DFT results

Q: What does LDA give for GaAl2BN4 in Pmm2?
A: The hole mass (harmonic mean over directions) is 0.728 m_e.

Task: estimate the revPBE result for AlV in P-6m2.
Answer: computed band gap 0.00 eV

Task: estimate the PBEsol result for TiGe2O6 in C2.
Answer: lowest optical phonon at the zone centre (negative if imaginary) 89.06 cm⁻¹ and mean electronic relative permittivity 3.264

Q: What does revPBE give for TiSnBa2O6 in Pmm2 (on the lattice of Pb2SnTiO6)?
A: The computed band gap is 1.98 eV.

Q: What does PBE give for ZrPbSe3 in P6_3/mmc (remark: doubtful: it includes the strain energy of another functional's geometry)?
A: The energy of formation is -0.76 eV per atom.

Q: What does r²SCAN give for Si3C in P3m1 (+0.8% biaxial strain in the (0001) plane)?
A: The density of states within about 0.4 eV of the Fermi level is 0.146 states/eV per atom, the energy relative to the unstrained cell is 1.444 meV/atom and the mean in-plane stress, positive in tension is 1.959 GPa.

Q: What does PBEsol give for In2ScYN4 in Cm?
A: The mean electron mass is 0.16 electron masses.

Q: What does r²SCAN give for SnPbCs2Br6 in P4/mmm (P4/mmm order with 67% unlike pairs)?
A: The energy relative to the Fm-3m order is 0.223 meV/atom.

Task: estimate the LDA result for Hg3SeTe2 in C222 (remark: doubtful: it includes the strain energy of another functional's geometry).
Answer: energy relative to the I-4m2 order 0.003 meV/atom

Task: estimate the PBE result for ZrW2N3 in I4/mmm.
Answer: density of states within about 0.2 eV of the Fermi level 0.519 states/eV per atom

Q: What does r²SCAN give for BaPbZr2O6 in Pmm2?
A: The computed band gap is 3.92 eV.

Task: estimate the MACE-MPA-0 (machine-learned potential) result for PtRb2H4 in I4/mmm (on the lattice of K2PtH4).
Answer: bulk modulus 27 GPa

Q: What does PBE give for TiSnO4 in I4_1md?
A: The energy of formation is -2.30 eV per atom.

Q: What does PBE give for Hf2CB in R-3m?
A: The computed band gap is 0.00 eV.

Task: estimate the HSE06@PBE result for TaAlCa2O6 in I4/m (-3% uniaxial strain along [100]).
Answer: computed band gap 5.91 eV

Q: What does PBEsol give for Ba2GeO4 in Pnma (at 6 GPa)?
A: The volume is 15.4 Å³ per atom.